According to r2SCAN with HSE06 band edges + a hydrogenic model with r2SCAN's band mass, interstitial Si in ZnInGaO4 (space group R3m) (remark: a lower state may be missing; the host's gap may be too narrow) has a charge-state transition level (+1/+2) referenced to the VBM of 2.92 eV, a charge-state transition level (+1/+2) under the CBM of 0.11 eV, a charge-state transition level (0/+1) referenced to the VBM of 3.00 eV and a charge-state transition level (0/+1) under the CBM of 0.03 eV. At the HSE06 + a hydrogenic model with r2SCAN's band mass level, substitutional tellurium on the phosphorus site (Te_P) in ZB indium(III) phosphide (remark: this method missed its lab check) shows a charge-state transition level (0/+1) referenced to the VBM of 1.42 eV and a charge-state transition level (0/+1) under the CBM of 0.00 eV. In experiments on InP (F-43m), the defect level below the conduction band is 7 meV (for Te, donor). At the G0W0@r2SCAN + r2SCAN relaxation energies level, Ir on Ge's site in diamond-cubic Ge (space group Fd-3m) (remark: an unsure finite-size correction; spin-orbit coupling matters here, and is left out; less sure for a partly filled d or f shell; not converged with the cell's size; not checked against measurements) shows a charge-state transition level (0/+1) referenced to the VBM of 0.18 eV and a charge-state transition level (-1/0) referenced to the VBM of 0.49 eV. According to r2SCAN meta-GGA, antisite nitrogen on the gallium sublattice (N_Ga) in wurtzite gallium(III) nitride (net spin 1 μB at charge +3 and 0 μB at charge +2) (remark: one charge would lose its carrier to a band; this method missed its lab check) has a charge-state transition level (+2/+3) referenced to the VBM of -0.17 eV and a charge-state transition level (+2/+3) under the CBM of 2.54 eV. According to HISS, substitutional copper (Cu_C) in diamond (carbon) (net spin 3 μB at charge 0 and 2 μB at charge -1) (remark: this method missed its lab check) has a charge-state transition level (-1/0) referenced to the VBM of 3.05 eV and a charge-state transition level (-1/0) under the CBM of 2.97 eV. At the r2SCAN+rVV10 with HSE06 band edges + a hydrogenic model with r2SCAN's band mass level, substitutional vanadium on the tungsten site in 2H-tungsten disulphide (remark: less sure for a partly filled d or f shell; this method missed its lab check) shows a charge-state transition level (-1/0) referenced to the VBM of 0.09 eV and a charge-state transition level (-1/0) under the CBM of 1.49 eV. According to rev-vdW-DF2, 2V_S (adjacent, same sublayer) in free-standing monolayer 1T-SnS₂ (remark: such values missed their lab check) has a charge-state transition level (-2/-1) referenced to the VBM of 2.17 eV, a charge-state transition level (-2/-1) under the CBM of -0.69 eV and a charge-state transition energy E(-1/-2) on the absolute vacuum scale of -4.77 eV. According to r2SCAN+rVV10, Ge on Se's site in free-standing monolayer 1T-PtSe2 (remark: such values missed their lab check) has a charge-state transition level (0/+1) referenced to the VBM of -0.07 eV, a charge-state transition level (0/+1) under the CBM of 1.64 eV, a charge-state transition energy E(+1/0) on the absolute vacuum scale of -6.02 eV, a charge-state transition level (-1/0) referenced to the VBM of 1.28 eV, a charge-state transition level (-1/0) under the CBM of 0.30 eV and a charge-state transition energy E(0/-1) on the absolute vacuum scale of -4.67 eV. At the G0W0@r2SCAN + r2SCAN relaxation energies level, substitutional antimony on the boron site (Sb_B) in c-boron monophosphide (remark: an unsure finite-size correction; not converged with the cell's size; not checked against measurements) shows a charge-state transition level (+1/+2) referenced to the VBM of 1.16 eV. At the DD-r2SCAN level, substitutional silicon on the zirconium site (Si_Zr) in monoclinic zirconium oxide (space group P2₁/c, #14) (net spin 0 μB at charge 0 and 1 μB at charge -1, in a metastable form at charge -1) shows a charge-state transition level (-1/0) referenced to the VBM of 5.59 eV and a charge-state transition level (-1/0) under the CBM of 0.42 eV. At the HSE06 hybrid DFT level, substitutional iridium on the silicon site (Ir_Si) in orthorhombic disilicon dinitride oxide (space group Cmc2₁, #36) (remark: spin-orbit coupling matters here, and is left out; less sure for a partly filled d or f shell; the host's gap may be too narrow) shows a charge-state transition level (-3/-2) referenced to the VBM of 4.86 eV, a charge-state transition level (-3/-2) under the CBM of 1.73 eV, a charge-state transition level (-4/-3) referenced to the VBM of 5.97 eV and a charge-state transition level (-4/-3) under the CBM of 0.63 eV. According to DD-r2SCAN, substitutional carbon on the oxygen site complexed with substitutional titanium on the hafnium site (C_O–Ti_Hf) in monoclinic hafnium dioxide (space group P2₁/c, #14) (in its lowest form at each charge) (remark: its two charges lie on unlike sites or axes; not checked against measurements) has a charge-state transition level (+2/+4) referenced to the VBM of 2.69 eV, a pressure coefficient of the (+4/+2) transition level relative to the valence band maximum of -20 meV/GPa and a pressure coefficient of the depth of the (+4/+2) charge transition level below the conduction band edge of 28 meV/GPa. According to r2SCAN with HSE06 band edges + a polaron self-interaction correction, substitutional erbium on the zirconium site (Er_Zr) in orthorhombic ordered Hf₀.₅Zr₀.₅O₂ (space group Cmmm, #65) (remark: the host's gap may be too narrow; this method missed its lab check; 4f levels left out) has a charge-state transition level (-1/0) referenced to the VBM of 0.56 eV and a charge-state transition level (-1/0) under the CBM of 4.74 eV. At the DD-RSH-CAM level, substitutional lithium on the boron site (Li_B) in hexagonal boron nitride shows a charge-state transition level (-1/0) referenced to the VBM of 3.15 eV, a charge-state transition level (-1/0) under the CBM of 3.58 eV, a charge-state transition level (-2/-1) referenced to the VBM of 3.92 eV and a charge-state transition level (-2/-1) under the CBM of 2.81 eV. According to r2SCAN+rVV10+SOC, germanium substituting for sulfur in a free-standing black-phosphorus-like puckered GeS monolayer (remark: the same atoms are lower as another defect; such values missed their lab check) has a charge-state transition level (0/+1) referenced to the VBM of -0.08 eV, a charge-state transition level (0/+1) under the CBM of 2.03 eV, a charge-state transition energy E(+1/0) on the absolute vacuum scale of -5.41 eV, a charge-state transition level (-1/0) referenced to the VBM of 1.40 eV, a charge-state transition level (-1/0) under the CBM of 0.55 eV and a charge-state transition energy E(0/-1) on the absolute vacuum scale of -3.93 eV. According to G0W0@r2SCAN + r2SCAN relaxation energies, Mg on Al's site in Al7BN8 (space group Cm) (an ordered alloy, on the 4b site with 4 N neighbours at a mean 1.90 Å) (remark: the host's gap may be too narrow; not converged with the cell's size; not checked against measurements) has a charge-state transition level (-1/+2) referenced to the VBM of 1.26 eV. According to HSE06 hybrid DFT, an interstitial copper atom (Cuᵢ) in 2H-molybdenum(IV) telluride (remark: a lower state may be missing; a less sure level; not converged with the cell's size; less sure for a partly filled d or f shell; this method missed its lab check) has a charge-state transition level (0/+1) referenced to the VBM of 0.96 eV and a charge-state transition level (0/+1) under the CBM of 0.25 eV. According to HSE06 + a hydrogenic model with r2SCAN's band mass, Si on Al's site in wurtzite AlN (space group P63mc) (remark: the host's gap may be too narrow; this method missed its lab check) has a charge-state transition level (0/+1) referenced to the VBM of 5.53 eV and a charge-state transition level (0/+1) under the CBM of 0.06 eV. In experiments on AlN (P63mc), the defect level below the conduction band is 250 meV (for Si, donor, activation energy) and the defect level below the conduction band is 0.32 eV (for Si, donor, activation energy, Hall effect). At the r2SCAN+rVV10 with HSE06 band edges + a hydrogenic model with r2SCAN's band mass level, substitutional niobium on the molybdenum site (Nb_Mo) in 3R-molybdenum(IV) sulfide (remark: less sure for a partly filled d or f shell; this method missed its lab check) shows a charge-state transition level (-1/0) referenced to the VBM of 0.08 eV and a charge-state transition level (-1/0) under the CBM of 1.34 eV. According to HSE06 hybrid DFT, Ru_Mo point defect in suspended monolayer 2H-MoSe₂ (remark: such values missed their lab check) has a charge-state transition level (-1/0) referenced to the VBM of 1.74 eV, a charge-state transition level (-1/0) under the CBM of 0.23 eV and a charge-state transition energy E(0/-1) on the absolute vacuum scale of -3.98 eV. According to r2SCAN+rVV10 with HSE06 band edges + a hydrogenic model with r2SCAN's band mass, substitutional yttrium on the cadmium site (Y_Cd) in wurtzite cadmium(II) sulfide (remark: this method missed its lab check) has a charge-state transition level (0/+1) referenced to the VBM of 2.20 eV and a charge-state transition level (0/+1) under the CBM of 0.03 eV. At the HISS level, Hf on Si's site in beta-Si3N4 (space group P63/m) (net spin 1 μB at charge -1 and 0 μB at charge -2) (remark: this method missed its lab check) shows a charge-state transition level (-2/-1) referenced to the VBM of 5.70 eV and a charge-state transition level (-2/-1) under the CBM of 0.92 eV. At the HSE06 hybrid DFT level, O_i defect in amorphous Ga-Zn oxide, cation ratio Ga:Zn = 2:1 (at a site where it rests at charge 0 as a peroxide ion, with O bonded to Ga at 2.04 Å, Ga at 2.21 Å, and O bonded to Zn at 1.94 Å, Ga at 2.03 Å) (remark: a learned potential made the glass; not checked against measurements, and a related check on crystals missed; one site in one model) shows a charge-state transition level (-2/0) referenced to the VBM of 1.58 eV. According to PBEsol on r2SCAN geometries, interstitial Mg in organosilicate glass (SiCOH) with a CH3/Si ratio of 2/3 (mean over cells' lowest sites) (remark: not checked against measurements; the glass is a bond-switching model) has a charge-state transition level (0/+2) referenced to the VBM of 3.13 eV. At the DD-r2SCAN level, substitutional phosphorus on the silicon site (P_Si) in hafnon (hafnium orthosilicate) (net spin 0 μB at charge +1 and 1 μB at charge 0) (remark: one charge is never the lowest (negative U)) shows a charge-state transition level (0/+1) referenced to the VBM of 7.52 eV and a charge-state transition level (0/+1) under the CBM of 1.07 eV. According to G0W0@r2SCAN + r2SCAN relaxation energies, substitutional silicon on the lead site (Si_Pb) in tetragonal lead titanium oxide (space group P4mm, #99) (remark: a lower state may be missing; the host's gap is unsure; not converged with the cell's size; not checked against measurements) has a charge-state transition level (0/+1) referenced to the VBM of 3.05 eV. At the r2SCAN with HSE06 band edges level, an interstitial titanium atom (Tiᵢ) in α-quartz germanium oxide (space group P3₁21, #152) (remark: a lower state may be missing; less sure for a partly filled d or f shell; a charge may not be stable; the host's gap may be too narrow) shows a charge-state transition level (+1/+2) referenced to the VBM of 3.81 eV, a charge-state transition level (+1/+2) under the CBM of 1.68 eV, a charge-state transition level (0/+1) referenced to the VBM of 3.81 eV and a charge-state transition level (0/+1) under the CBM of 1.67 eV. According to HSE06 hybrid DFT, substitutional phosphorus on the silicon site complexed with a vacancy on the oxygen sublattice (P_Si–V_O) in low quartz (silicon dioxide) (in its lowest form at each charge) (remark: not checked against measurements) has a charge-state transition level (-1/0) referenced to the VBM of 6.07 eV. According to r2SCAN meta-GGA, an additional Mo atom in porous low-k organosilicate (SiCOH) containing two CH3 groups for every three Si (mean over cells' lowest sites) (remark: not checked against measurements; the glass is a bond-switching model) has a charge-state transition level (+1/+2) referenced to the VBM of 1.58 eV and a charge-state transition level (0/+1) referenced to the VBM of 3.43 eV. According to HSE06 hybrid DFT, substitutional iodine on the carbon site (I_C) in 4H-carborundum (space group P6₃mc, #186) (on the 2b site with 4 Si neighbours at a mean 1.88 Å) (remark: the host's gap may be too narrow) has a charge-state transition level (+2/+3) referenced to the VBM of 1.75 eV, a charge-state transition level (+2/+3) under the CBM of 1.38 eV, a charge-state transition level (-1/0) referenced to the VBM of 2.75 eV and a charge-state transition level (-1/0) under the CBM of 0.39 eV. At the DD-r2SCAN level, substitutional gold complexed with substitutional carbon (Au_Si–C_Si) in diamond cubic elemental silicon (net spin 1 μB at charge 0 and 2 μB at charge -1) (remark: the spin is unsure) shows a charge-state transition level (-1/0) referenced to the VBM of 0.57 eV and a charge-state transition level (-1/0) under the CBM of 0.57 eV. At the r2SCAN meta-GGA level, interstitial O in amorphous In-Ga-Zn oxide (In:Ga:Zn = 2:1:1) (at a site where it rests at charge 0 as a peroxide ion, with O bonded to In at 2.25 Å, In at 2.34 Å, and O bonded to In at 2.23 Å, In at 2.29 Å, In at 2.30 Å) (remark: a learned potential made the glass; not checked against measurements, and a related check on crystals missed; one site in one model) shows a charge-state transition level (-2/0) referenced to the VBM of 0.49 eV.